Computed values

Task: estimate the HSE06 with spin–orbit coupling result for holes in CaAgP [P-62m].
Answer: highest power factor over relaxation time (300 K) 2.4 ×10¹⁰ W/(m K² s), highest power factor over relaxation time (600 K) 6.1 ×10¹⁰ W/(m K² s) and highest power factor over relaxation time (900 K) 11 ×10¹⁰ W/(m K² s)

Q: What does DFT-HSE06 give for electron carriers in perovskite neodymium scandium oxide?
A: The highest power factor over relaxation time (300 K) is 24 ×10¹⁰ W/(m K² s), the highest power factor over relaxation time (600 K) is 47 ×10¹⁰ W/(m K² s) and the highest power factor over relaxation time (900 K) is 55 ×10¹⁰ W/(m K² s).

Q: What does r2SCAN with spin–orbit coupling give for electrons in Na2La2Ti3O10 [I4/mmm]?
A: The highest power factor over relaxation time (with a coefficient of at least 100 microvolt per K, 600 K) is 7.8 ×10¹⁰ W/(m K² s) and the highest power factor over relaxation time (with a coefficient of at least 100 microvolt per K, 900 K) is 12 ×10¹⁰ W/(m K² s).

Task: estimate the r2SCAN with spin–orbit coupling result for hole carriers in arsenopyrite (iron arsenide sulfide) (remark: The undoped crystal's own electrons and holes change the coefficient by 10 μV/K or more up to 10¹⁸ per cm³ at 600 K and up to 10²⁰ at 900 K, and the second set's often at heavier doping and lower temperature too. Those values, of which some even have their sign reversed, hang on the gap, and on giving electrons and holes the same relaxation time. r2SCAN usually makes a gap too narrow).
Answer: highest power factor over relaxation time (300 K) 26 ×10¹⁰ W/(m K² s), highest power factor over relaxation time (600 K) 32 ×10¹⁰ W/(m K² s) and highest power factor over relaxation time (900 K) 31 ×10¹⁰ W/(m K² s)

Q: What does HSE06 with spin–orbit coupling give for hole carriers in rhombohedral ordered CdSe0.2S0.8 [No. 160]?
A: The highest power factor over relaxation time (300 K) is 2.6 ×10¹⁰ W/(m K² s), the highest power factor over relaxation time (600 K) is 7.1 ×10¹⁰ W/(m K² s) and the highest power factor over relaxation time (900 K) is 13 ×10¹⁰ W/(m K² s).

Q: What does HSE06 with spin–orbit coupling give for electron carriers in rhombohedral zinc fluorotitanate [No. 148] (remark: The electrons are so heavy that they may hop rather than move in bands, which the calculation assumes)?
A: The highest power factor over relaxation time (300 K) is 8.0 ×10¹⁰ W/(m K² s), the highest power factor over relaxation time (600 K) is 5.4 ×10¹⁰ W/(m K² s) and the highest power factor over relaxation time (900 K) is 3.8 ×10¹⁰ W/(m K² s).

Q: What does HSE06 with spin–orbit coupling give for electron carriers in tetragonal ScKRb2F6?
A: The highest power factor over relaxation time (with a coefficient of at least 100 microvolt per K, 300 K) is 3.6 ×10¹⁰ W/(m K² s).

Task: estimate the HSE06 with spin–orbit coupling result for hole carriers in monoclinic lithium niobium oxide (Li2Nb4O11) [No. 15].
Answer: highest power factor over relaxation time (300 K) 11 ×10¹⁰ W/(m K² s), highest power factor over relaxation time (600 K) 21 ×10¹⁰ W/(m K² s) and highest power factor over relaxation time (900 K) 24 ×10¹⁰ W/(m K² s)

Q: What does r2SCAN with spin–orbit coupling give for electrons in Ag2HgSnTe2S2 [Fmm2] (remark: The undoped crystal's own electrons and holes change the coefficient by 10 μV/K or more up to 10¹⁸ per cm³ at 300 K, up to 10¹⁹ at 600 K and up to 10²⁰ at 900 K, and the second set's often at heavier doping and lower temperature too. Those values hang on the overlap, and on giving electrons and holes the same relaxation time. r2SCAN can close a real gap. HSE06 gives these bands a gap of 0.29 eV)?
A: The highest power factor over relaxation time (with a coefficient of at least 100 microvolt per K, 600 K) is 6.7 ×10¹⁰ W/(m K² s) and the highest power factor over relaxation time (with a coefficient of at least 100 microvolt per K, 900 K) is 17 ×10¹⁰ W/(m K² s).

Task: estimate the r2SCAN with spin–orbit coupling result for electron carriers in tetragonal La2GeMoO8 [No. 82].
Answer: highest power factor over relaxation time (300 K) 8.7 ×10¹⁰ W/(m K² s), highest power factor over relaxation time (600 K) 12 ×10¹⁰ W/(m K² s) and highest power factor over relaxation time (900 K) 13 ×10¹⁰ W/(m K² s)

Q: What does r2SCAN with spin–orbit coupling give for electron carriers in rhombohedral calcium orthoarsenate [No. 166]?
A: The highest power factor over relaxation time (300 K) is 2.8 ×10¹⁰ W/(m K² s), the highest power factor over relaxation time (600 K) is 7.6 ×10¹⁰ W/(m K² s) and the highest power factor over relaxation time (900 K) is 13 ×10¹⁰ W/(m K² s).

Q: What does r2SCAN with spin–orbit coupling give for electron carriers in monoclinic barium copper zirconium sulfide (Ba2Cu2ZrS5) [No. 12] (remark: The undoped crystal's own electrons and holes change the coefficient by 10 μV/K or more up to 10¹⁹ per cm³ at 600 K and up to 10²⁰ at 900 K, and the second set's often at heavier doping and lower temperature too. Those values hang on the gap, and on giving electrons and holes the same relaxation time. r2SCAN usually makes a gap too narrow. HSE06 gives these bands a gap of 0.95 eV)?
A: The highest power factor over relaxation time (with a coefficient of at least 100 microvolt per K, 300 K) is 5.9 ×10¹⁰ W/(m K² s).

Q: What does HSE06 with spin–orbit coupling give for electron carriers in trigonal barium calcium tin oxide (Ba3CaSn2O6) [No. 164]?
A: The highest power factor over relaxation time (300 K) is 13 ×10¹⁰ W/(m K² s), the highest power factor over relaxation time (600 K) is 40 ×10¹⁰ W/(m K² s) and the highest power factor over relaxation time (900 K) is 63 ×10¹⁰ W/(m K² s).

Task: estimate the r2SCAN with spin–orbit coupling result for electrons in K3(B12H12)Br [R-3m].
Answer: highest power factor over relaxation time (with a coefficient of at least 100 microvolt per K, 600 K) 7.6 ×10¹⁰ W/(m K² s) and highest power factor over relaxation time (with a coefficient of at least 100 microvolt per K, 900 K) 16 ×10¹⁰ W/(m K² s)

Task: estimate the r2SCAN with spin–orbit coupling result for electron carriers in orthorhombic CuSi2P3 [No. 44] (remark: The undoped crystal's own electrons and holes change the coefficient by 10 μV/K or more up to 10²⁰ per cm³ at 300 K, up to 10²⁰ at 600 K and up to 10²⁰ at 900 K, and the second set's often at heavier doping and lower temperature too. Those values hang on the overlap, and on giving electrons and holes the same relaxation time. r2SCAN can close a real gap. HSE06 gives these bands a gap of 0.27 eV).
Answer: highest power factor over relaxation time (with a coefficient of at least 100 microvolt per K, 600 K) 34 ×10¹⁰ W/(m K² s)

Task: estimate the r2SCAN with spin–orbit coupling result for hole carriers in monoclinic Cd2P3Cl [No. 15].
Answer: highest power factor over relaxation time (300 K) 5.9 ×10¹⁰ W/(m K² s), highest power factor over relaxation time (600 K) 18 ×10¹⁰ W/(m K² s) and highest power factor over relaxation time (900 K) 29 ×10¹⁰ W/(m K² s)

Q: What does r2SCAN with spin–orbit coupling give for electron carriers in trigonal Ge2Sb2Se5 [No. 164] (remark: The undoped crystal's own electrons and holes change the coefficient by 10 μV/K or more up to 10¹⁹ per cm³ at 600 K and up to 10¹⁹ at 900 K, and the second set's often at heavier doping and lower temperature too. Those values, of which some even have their sign reversed, hang on the gap, and on giving electrons and holes the same relaxation time. r2SCAN usually makes a gap too narrow. HSE06 gives these bands a gap of 0.38 eV)?
A: The highest power factor over relaxation time (with a coefficient of at least 100 microvolt per K, 300 K) is 2.5 ×10¹⁰ W/(m K² s).

Q: What does r2SCAN with spin–orbit coupling give for hole carriers in Aurivillius-phase calcium bismuth tantalate [No. 36] (remark: The holes are so heavy that they may hop rather than move in bands, which the calculation assumes)?
A: The highest power factor over relaxation time (300 K) is 13 ×10¹⁰ W/(m K² s), the highest power factor over relaxation time (600 K) is 19 ×10¹⁰ W/(m K² s) and the highest power factor over relaxation time (900 K) is 20 ×10¹⁰ W/(m K² s).

Task: estimate the HSE06 with spin–orbit coupling result for electron carriers in monoclinic calcium magnesium selenide (CaMg5Se6) [No. 12].
Answer: highest power factor over relaxation time (300 K) 6.3 ×10¹⁰ W/(m K² s), highest power factor over relaxation time (600 K) 19 ×10¹⁰ W/(m K² s) and highest power factor over relaxation time (900 K) 35 ×10¹⁰ W/(m K² s)

Q: What does HSE06 with spin–orbit coupling give for hole carriers in half-Heusler PdScSb?
A: The highest power factor over relaxation time (300 K) is 5.4 ×10¹⁰ W/(m K² s), the highest power factor over relaxation time (600 K) is 18 ×10¹⁰ W/(m K² s) and the highest power factor over relaxation time (900 K) is 36 ×10¹⁰ W/(m K² s).

Q: What does HSE06 with spin–orbit coupling give for electron carriers in orthorhombic lanthanum zirconium sulfide (La2ZrS5) [No. 62]?
A: The highest power factor over relaxation time (300 K) is 3.3 ×10¹⁰ W/(m K² s), the highest power factor over relaxation time (600 K) is 9.7 ×10¹⁰ W/(m K² s) and the highest power factor over relaxation time (900 K) is 16 ×10¹⁰ W/(m K² s).

Task: estimate the HSE06 with spin–orbit coupling result for electrons in PdSb2S4 [P21/c].
Answer: highest power factor over relaxation time (300 K) 26 ×10¹⁰ W/(m K² s), highest power factor over relaxation time (600 K) 52 ×10¹⁰ W/(m K² s) and highest power factor over relaxation time (900 K) 66 ×10¹⁰ W/(m K² s)

Q: What does HSE06 with spin–orbit coupling give for hole carriers in monoclinic strontium gallium fluoride (SrGaF5) [No. 15] (remark: The holes are so heavy that they may hop rather than move in bands, which the calculation assumes)?
A: The highest power factor over relaxation time (300 K) is 8.3 ×10¹⁰ W/(m K² s), the highest power factor over relaxation time (600 K) is 9.1 ×10¹⁰ W/(m K² s) and the highest power factor over relaxation time (900 K) is 8.9 ×10¹⁰ W/(m K² s).

Q: What does r2SCAN with spin–orbit coupling give for electrons in Ba3Al2S6 [C2/c]?
A: The highest power factor over relaxation time (300 K) is 7.9 ×10¹⁰ W/(m K² s), the highest power factor over relaxation time (600 K) is 14 ×10¹⁰ W/(m K² s) and the highest power factor over relaxation time (900 K) is 18 ×10¹⁰ W/(m K² s).